Computed values

According to HSE06 ΔSCF, a Si atom (bonded to 1 H at 1.71 Å and 4 Si at 2.33 to 2.51 Å; bonded to the added H; 8.1 Å into the Si from the interface) at interstitial H (charge -1; 9.1 Å into the Si from the interface) in a stack of SiO2/Si(001) (model 2) (remark: atoms' shifts narrowly missed their lab check; one small model of the interface; the frozen core made Si's shifts 12% too large in test molecules) has a Si 2p core-level shift relative to the same atom in the defect-free structure of -0.46 eV. According to r2SCAN ΔSCF, the Ga_Si-F_i associate in c-Si (charge 0, atom: Si with 1 F at 1.66 Å and 3 Si at 2.33 Å, 1.7 Å from the defect) (remark: such values missed their lab check; one k-point can split like atoms by about 0.3 eV; the frozen core may make Si's shifts 10 to 20% too large) has an EB(Si 2p) − EB(Si 2p, perfect crystal) of 1.13 eV, an initial-state component of the silicon 2p XPS chemical shift, referenced to the defect-free host of 0.88 eV and a screening contribution to the Si 2p binding-energy shift with respect to the pristine crystal of 0.25 eV. According to HSE06 ΔSCF, a Si atom (bonded to 3 O at 1.61 to 1.64 Å and 1 C at 1.87 Å; 3.8 Å from the defect's centre; 1.2 Å into the amorphous SiO2 from the interface at the C face (000-1) of 4H-SiC) at interstitial H (charge +1; at the interface at the C face (000-1) of 4H-SiC) in a stack of 4H-SiC/SiO2 heterostructure formed on the polar faces (remark: atoms' shifts narrowly missed their lab check; one small model of the interface; the frozen core made Si's shifts 12% too large in test molecules; includes this model's interface dipole) has a shift in the silicon 2p core-electron binding energy from its mean inside the pristine 4H-SiC of 2.42 eV. At the PBEsol ΔSCF on r2SCAN geometries level, an O_C center in 4H-SiC (4H polytype, charge 0, on the C site with 4 Si at 1.89 Å, atom: Si with 1 O at 1.68 Å and 3 C at 1.84 to 1.91 Å, 1.7 Å from the defect) (remark: such values missed their lab check; the frozen core may make Si's shifts 10 to 20% too large) shows a Si 2p BE shift referenced to the same crystallographic site in the pristine host of 0.58 eV and a Si 2p core-level shift with respect to the site-averaged pristine bulk value of 0.61 eV.